DFT results

Formula, Space group, System, Functional, Remark, Result, observed
BaTi2As2O, P4/mmm, "Mn substituting for Ti, 1 in 8", GGA-PBE, doubtful: it includes the strain energy of another functional's geometry, ΔE_sub 1.96 eV, -
monoclinic Ge5Si3, Cm, -, GGA-PBEsol, -, computed energy gap between occupied and unoccupied states 0.167 eV, -
2H-WSSe, P63mc, "two-dimensional crystal, layer count 2", DFT-LDA, -, hole effective mass mh* harmonically averaged over directions 1.127 mₑ, -
GaS, -, "iron substituting for gallium (Fe_Ga) in a sheet, 1 in every 18 substituted", GGA-PBE, -, maximum spin magnetic moment on a single atom 3.362 Bohr magnetons, -
hexagonal BN, P-6m2, "carbon substituting for nitrogen (C_N) (site 2 of 2), with 4.17% carbon", r²SCAN, -, total magnetic moment per cell 1 Bohr magnetons; maximum spin magnetic moment on a single atom 0.318 Bohr magnetons, -
orthorhombic BiF3(100), Pnma, thickness t = 9.8 Å, WC, -, VBM depth below vacuum 7.33 eV, -
hcp Al(10-10), -, thickness t = 14.8 Å, WC, -, E_vac − EF 4.23 eV, "Al (fcc, Fm-3m): work function 4.08 eV"
orthorhombic MnCoPdNi, Pmm2, -, GGA-PBEsol, -, average vF 2.619 10⁵ m/s; electron spin polarization in an energy window around EF -39.98 %; maximum spin magnetic moment on a single atom 3.321 Bohr magnetons, -
trigonal Ga2AlAs2Sb(11-20), P3m1, thickness t = 8.4 Å, HSE, -, VBM depth below vacuum 5.34 eV, -
orthorhombic SiO2(010), Pna21, thickness t = 17.8 Å, PBE0@PBE, -, electron affinity 3.43 eV, "SiO2 (amorphous): electron affinity 0.9 eV (300 K, approximate)"
InN(10-10), -, thickness t = 12.3 Å, TPSS, -, electron affinity 4.78 eV, InN (P63mc): electron affinity 5.8 eV
tetragonal MnFe2Ni, P4mm, -, GGA-PBEsol, -, net magnetic moment μ 1.89 μ_B/atom, -
monoclinic Ga2Al3Sb5, Cm, -, r²SCAN, -, closest atom–atom distance 2.654 Å, -
InGaSe2, Cm, "sheet, 4 layers", r2SCAN+rVV10, doubtful, electron affinity 3.97 eV, -
tetragonal BaLiAgGeSe4, I-4, "neutral lithium self-interstitial (Li_i), 32-atom cell, μi = μi(pure element)", PET-OMat-S (machine-learned potential), -, formation enthalpy -0.85 eV, -
monoclinic Si2TeS3, C2, -, GGA-PBE, -, ρ_calc 2.924 g/cc; mean distance to the closest neighbouring atom 2.225 Å; lattice parameter along the a axis 10.46 Å; b 5.752 Å; c lattice constant 6.137 Å; interaxial angle β in the conventional cell 120.6 deg, -